An atomically thin sheet of TaNbW$_2$S$_8$ was studied in GGA-PBEsol, where its work function equals 5.97 eV. Within GGA-PBEsol, As substituting for S ($\mathrm{As_{S}}$) (4-fold site) in a sheet of SrBiS$_2$F (12.5% As doping) (remark: doubtful) is found to have a work function of 5.32 eV. a (110)-oriented NiCuAl$_2$ surface (P4/mmm, No. 123) (d$_{slab}$ = 4.1 Å) was studied in GGA-PBE, where its work function equals 4.68 eV. a (10$\bar{1}$0)-oriented Fe$_2$Ni surface (P$\bar{3}$m1, No. 164) (d$_{slab}$ = 3.5 Å) was studied in GGA-PBE, where its work function equals 4.12 eV. Within GGA-PBE, the (001) facet of MnTe$_2$ (manganese ditelluride) (Pa$\bar{3}$, No. 205) (d$_{slab}$ = 12.8 Å) is found to have a work function of 4.66 eV. Within rSCAN, a sheet of Hf2SeSTe2 is found to have a work function of 4.84 eV. Within WC, a (100)-oriented TaWN$_2$ surface (Pmn2$_1$, No. 31) (d$_{slab}$ = 7.6 Å) is found to have a work function of 3.61 eV. a (100)-oriented orthorhombic TiNiSi surface (Pnma, No. 62) (d$_{slab}$ = 12.3 Å) was studied in GGA-PBE, where its work function equals 4.69 eV.